Task: estimate the GGA-PBEsol result for the (001) surface of Pt5Ag6 in C2/m (13.3 Å film) (remark: doubtful).
Answer: E$_{vac}$ − E$_F$ 4.89 eV

Q: What does r²SCAN give for Cs2MgMnF6 in P4/mmm?
A: The modulus of rigidity (Hill average) is 38.42 GPa, the Hill Young's modulus E$_H$ is 97.92 GPa, the elastic modulus C$_{11}$ is 128.4 GPa, the elastic modulus C$_{12}$ is 37.92 GPa, the elastic modulus C$_{13}$ is 51.52 GPa and the elastic modulus C$_{33}$ is 112.2 GPa.

Q: What does v2-sregTM give for PtPd3Bi8 in R-3?
A: The electronic DOS in a window of about ±0.4 eV centered on the Fermi energy is 0.457 states/eV per atom.

Q: What does Stillinger-Weber (force field) give for Zn6S5Te in C2?
A: The volume per atom is 21.3 Å³/atom.